Computed values

compound  space group  system  theory  result
alpha-quartz silicon dioxide  -  tin-for-silicon substitution, charge 0, atom: Si with 4 O at 1.61 to 1.62 Å, 3.2 Å from the defect  r2SCAN  net Bader charge on Si in the ground state 3.22 e; change in Si Bader charge relative to the perfect crystal -0.01 e
BaSn₃  #194  relaxed using the r2SCAN functional  HSE06  product of bulk resistivity and electron mean free path for current along a, with constant mean free path 49.6 ×10⁻¹⁶ Ω m²; resistivity–mean free path product for transport along c, constant-λ approximation 8.58 ×10⁻¹⁶ Ω m²; resistivity times electron mean free path (same λ for all states, from the directional mean of the conductivity) 19.1 ×10⁻¹⁶ Ω m²